Calculated properties

* thallium titanium selenide TlTi₅Se₈ [No. 12]: r2SCAN meta-GGA mean Bader basin volume (Tl) 29.4 Å³, mean Bader basin volume (Ti) 10.3 Å³, mean Bader basin volume (Se) 28.0 Å³
* VNi9Ga2 [P4/mmm]: r2SCAN meta-GGA mean Bader basin volume (V) 9.0 Å³, mean Bader basin volume (Ni) 11.2 Å³, mean Bader basin volume (Ga) 11.0 Å³
* CoMnP4O12 [C2/c]: r²SCAN+U mean Bader basin volume (Co) 9.1 Å³, mean Bader basin volume (Mn) 10.0 Å³, mean Bader basin volume (P) 2.8 Å³, mean Bader basin volume (O) 15.7 Å³
* rubidium sodium vanadium selenide Rb₂NaVSe₄ [No. 70]: r²SCAN+rVV10 mean Bader basin volume (Rb) 30.2 Å³, mean Bader basin volume (Na) 10.2 Å³, mean Bader basin volume (V) 10.8 Å³, mean Bader basin volume (Se) 45.0 Å³
* Y₈As₃Se₅ [No. 166]: r2SCAN meta-GGA mean Bader basin volume (Y) 16.0 Å³, mean Bader basin volume (As) 33.0 Å³, mean Bader basin volume (Se) 32.3 Å³
* Pb4La2O7 [P-1]: r²SCAN+rVV10 mean Bader basin volume (Pb) 27.4 Å³, mean Bader basin volume (La) 18.6 Å³, mean Bader basin volume (O) 15.1 Å³
* Sc6Rh2Al [Immm]: r2SCAN meta-GGA mean Bader basin volume (Sc) 14.8 Å³, mean Bader basin volume (Rh) 30.6 Å³, mean Bader basin volume (Al) 36.1 Å³
* Cs₂SF₆ [No. 164]: r2SCAN meta-GGA mean Bader basin volume (Cs) 33.4 Å³, mean Bader basin volume (S) 8.0 Å³, mean Bader basin volume (F) 15.2 Å³
* Pb₃SeS₂ [No. 15]: r²SCAN+rVV10 mean Bader basin volume (Pb) 24.8 Å³, mean Bader basin volume (Se) 31.4 Å³, mean Bader basin volume (S) 28.5 Å³
* Ti₃PtBe₈ intermetallic [No. 160]: r2SCAN meta-GGA mean Bader basin volume (Ti) 10.7 Å³, mean Bader basin volume (Pt) 27.2 Å³, mean Bader basin volume (Be) 7.9 Å³
* Bi₃SbS₆ [No. 36]: r²SCAN+rVV10 mean Bader basin volume (Bi) 22.7 Å³, mean Bader basin volume (Sb) 23.8 Å³, mean Bader basin volume (S) 28.4 Å³
* HfZrO4 [P-1]: r2SCAN meta-GGA mean Bader basin volume (Hf) 9.8 Å³, mean Bader basin volume (Zr) 9.9 Å³, mean Bader basin volume (O) 12.6 Å³